First-principles data

## Ge, N–vacancy defect pair (N(Ge)–V(Ge)), net spin 0 μB at charge -1 and 1 μB at charge -2
DD-r2SCAN results
remark: the spin is unsure; depends on the cell's size
mass-weighted displacement ΔQ between the charge states (-1/-2): 2.25 amu^½ Å
largest displacement of an atom between the charge states (-1/-2): 0.10 Å

## monoclinic HfO2 (P2_1/c, monoclinic), O-site S (S(O)), on the O site with 3 Hf neighbours at a mean 2.08 Å, net spin 1 μB at charge +5 and 0 μB at charge +4
HSE results
remark: it has rearranged away from the named sites; one charge is never the lowest (negative U); the same atoms are lower as another defect; an unsure charge correction
mass-weighted displacement ΔQ between the charge states (+5/+4): 4.30 amu^½ Å
largest displacement of an atom between the charge states (+5/+4): 0.33 Å

## 4H-SiC, vacancy–vacancy defect pair (V(Si)–V(Si)), on the hexagonal site of Si and the hexagonal site of Si, net spin 6 μB at charge -2 and 5 μB at charge -3, in a metastable form at charge -2
r²SCAN results
remark: the same atoms are lower as another defect; the spin is unsure; the pair isn't bound at some charges
mass-weighted displacement ΔQ between the charge states (-2/-3): 0.65 amu^½ Å
largest displacement of an atom between the charge states (-2/-3): 0.06 Å

## monoclinic ZrO2, Zr-site Li (Li(Zr)), net spin 1 μB at charge 0 and 0 μB at charge -1
r²SCAN results
mass-weighted displacement ΔQ between the charge states (0/-1): 2.85 amu^½ Å
largest displacement of an atom between the charge states (0/-1): 0.33 Å

## β-Si3N4 (P6_3/m, hexagonal), N-site As (As(N)), on the N site with 3 Si neighbours at a mean 1.74 Å, net spin 0 μB at charge -2 and 1 μB at charge -3
HSE results
remark: it has rearranged away from the named sites; one charge is never the lowest (negative U)
mass-weighted displacement ΔQ between the charge states (-2/-3): 5.20 amu^½ Å
largest displacement of an atom between the charge states (-2/-3): 0.44 Å

## Si, S–vacancy defect pair (S(Si)–V(Si)), net spin 0 μB at charge 0 and 1 μB at charge -1
HSE results
remark: the spin is unsure
mass-weighted displacement ΔQ between the charge states (0/-1): 3.69 amu^½ Å
largest displacement of an atom between the charge states (0/-1): 0.38 Å

## C_Si defect near the polar-face SiO2/4H-SiC interface, 1.4 Å into the 4H-SiC from interface 2, the C face, (000-1), of 4H-SiC against SiO2, at a site bonded to 4 C
HSE results
remark: one site in one model; includes a wider rearrangement of the stack; this method missed its lab check; includes rebonding
mass-weighted displacement ΔQ between the charge states (+2/0): 10.7 amu^½ Å

## GaN, Ga-site Fe (Fe(Ga)), net spin 5 μB at charge 0 and 4 μB at charge -1
HISS results
remark: this level is far from its measurements
mass-weighted displacement ΔQ between the charge states (0/-1): 0.91 amu^½ Å
largest displacement of an atom between the charge states (0/-1): 0.09 Å

## InGaZnO4 (P2/m, monoclinic), Ga-site Sb (Sb(Ga)), with its cations ordered, net spin 0 μB at charge +2 and 1 μB at charge +1
r²SCAN results
remark: one charge is never the lowest (negative U)
mass-weighted displacement ΔQ between the charge states (+2/+1): 3.17 amu^½ Å
largest displacement of an atom between the charge states (+2/+1): 0.20 Å

## α-quartz SiO2, Si-site Zn (Zn(Si)), net spin 1 μB at charge -1 and 0 μB at charge -2
r²SCAN results
mass-weighted displacement ΔQ between the charge states (-1/-2): 2.43 amu^½ Å
largest displacement of an atom between the charge states (-1/-2): 0.23 Å

## HfSiO4 (I4_1/amd, tetragonal), Si vacancy (V(Si)), net spin 1 μB at charge -1 and 2 μB at charge -2, in a metastable form at charge -1
DD-r2SCAN results
remark: may be a broken-symmetry spin state; one charge is never the lowest (negative U); the spin is unsure
mass-weighted displacement ΔQ between the charge states (-1/-2): 4.03 amu^½ Å
largest displacement of an atom between the charge states (-1/-2): 0.20 Å

## AlN, Be–vacancy defect pair (Be(Al)–V(Al)), net spin 1 μB at charge +1 and 0 μB at charge 0, in a metastable form at charge +1
r²SCAN results
remark: the same atoms are lower as another defect; may be a broken-symmetry spin state; the spin is unsure
mass-weighted displacement ΔQ between the charge states (+1/0): 1.74 amu^½ Å
largest displacement of an atom between the charge states (+1/0): 0.38 Å

## interstitial O near the interface of amorphous HfO2 on amorphous InGaZn4O7, 1.9 Å into the amorphous HfO2 from interface 1, bonded to 2 Hf + 1 O at charge +2, bonded to 4 Hf at charge -2
HSE results
remark: one site in one model; the glass itself may hold the carrier; not converged with the cell's size; this method missed its lab check; includes rebonding
mass-weighted displacement ΔQ between the charge states (+2/+1): 23.1 amu^½ Å

## alpha-Al2O3 (R-3c, rhombohedral), interstitial Co atom (Co(i)), net spin 0 μB at charge +3 and 1 μB at charge +2, in a metastable form at charge +2
HISS results
mass-weighted displacement ΔQ between the charge states (+3/+2): 1.38 amu^½ Å
largest displacement of an atom between the charge states (+3/+2): 0.16 Å

## zinc-blende SiGe (F-43m), vacancy of Ge next to interstitial F, an ordered alloy, net spin 0 μB at charge +1 and 1 μB at charge 0
DD-r2SCAN results
remark: the same atoms are lower as another defect; one charge is never the lowest (negative U)
mass-weighted displacement ΔQ between the charge states (+1/0): 2.54 amu^½ Å
largest displacement of an atom between the charge states (+1/0): 0.19 Å

## V_O defect in the interface region of Al2O3 on GaN(0001), 3.1 Å into the amorphous Al2O3 from interface 1, the Ga face, (0001), of GaN against Al2O3, at a site bonded to 3 Al
HSE results
remark: one site in one model; not converged with the cell's size; a lower structure may be missing; this method missed its lab check; includes rebonding
mass-weighted displacement ΔQ between the charge states (+2/0): 14.6 amu^½ Å